AlN, Hf(Al)-S(N) associate, charge +1, spin 1/2, about Cs symmetry, nucleus: N with 3 Al at 1.86 to 1.88 Å and 1 Hf at 2.11 Å, 2.11 Å from the atom with the most spin by PBEsol on HSE06 geometries => isotropic part of the nitrogen-14 hyperfine tensor -1.24 MHz, ¹⁴N anisotropic hyperfine constant b (A∥ = a + 2b) 2.06 MHz, e²Qq/h (¹⁴N) -0.63 MHz, Voronoi atomic spin population ρ 0.054 electrons
GaN, Sn(Ga)-V(Ga) associate, charge 0, spin 1, about Cs symmetry, nucleus: N with 2 Ga at 1.88 Å and 1 Sn at 1.98 Å, 3.39 Å from the atom with the most spin by r2SCAN on HSE06 geometries (remark: in a test radical the isotropic part was over 25% off the all-electron value) => isotropic part of the nitrogen-14 hyperfine tensor 3.36 MHz, ¹⁴N anisotropic hyperfine constant b (A∥ = a + 2b) 1.08 MHz